DFT results

Ti3GeN4O2 (#1) by DFT-PBEsol => energy of mixing from Ti2N2O and Ge2N2O in the Cmc21 structure 30.56 meV/atom